Compound, Symmetry, Case, observed, Method, Remark, Formation energy [eV/atom]
Mn₃Pt₃Ni₂, P4mm, -, -, DFT (LDA), not the ground state; doubtful: it includes the strain energy of another functional's geometry, 0.07
Y₄FeGa₆Ge₆, Im-3m, -, -, DFT-PBE, -, -0.48
beta-SnS, Cmcm, -, SnS (Pnma): formation enthalpy -100 kJ/mol (298 K), DFT (LDA), -, -0.50
Rb₅Cd₂As₃, I4/mmm, -, -, PET-OMat-S (machine-learned potential), -, -0.17
Co₅NiSi₃, Amm2, -, -, DFT (LDA), doubtful: it includes the strain energy of another functional's geometry, -0.45
ordered PtGe₀.₅Si₀.₅, P4/mmm, -, -, DFT (LDA), -, -0.26
β-Ge3N4, P63/m, started as P63/m, "Ge3N4 (phase not stated): formation enthalpy -65.3 kJ/mol, or -0.0967 eV/atom (298 K)", PBEsol+D3(BJ), doubtful: it includes the strain energy of another functional's geometry, -0.20
CuAu-ordered Ga₀.₅Al₀.₅N, -, -, -, PET-OMat-S (machine-learned potential), -, -0.98